With DFT (r2SCAN), we obtain for Sr₂Ga₃ (Fdd2) a unscreened plasma energy of free electrons of 2.82 eV, a least unscreened plasma energy over polarisations of 2.33 eV, a lowest plasmon of 11.60 eV, a plasmonic quality −ε1/ε2 at 633 nm of 0.29, a sunlight absorbed by an opaque piece of 41 % and a daylight through a 10 nm film of 25 %. With DFT (r2SCAN), we obtain for CaYGa3 (Cmcm) a unscreened plasma energy of free electrons of 3.46 eV, a least unscreened plasma energy over polarisations of 2.04 eV, a lowest plasmon of 13.24 eV, a sunlight absorbed by an opaque piece of 50 %, a daylight through a 10 nm film of 27 % and a width of hyperbolic range of 0.00 eV. With DFT (r2SCAN), we obtain for ScHfRu2 (Fm-3m) a unscreened plasma energy of free electrons of 6.12 eV, a lowest plasmon of 11.79 eV, a sunlight absorbed by an opaque piece of 46 %, a daylight through a 10 nm film of 26 % and a mean interband ε2 from 800 to 2500 nm of 13. With r2SCAN+rVV10, we obtain for K₄P₃ (Cmcm) a unscreened plasma energy of free electrons of 1.39 eV, a least unscreened plasma energy over polarisations of 0.34 eV, a lowest plasmon of 1.08 eV, an interband onset of 2.87 eV, a width of clear window above plasmon of 1.79 eV and a sunlight absorbed by an opaque piece of 78 %.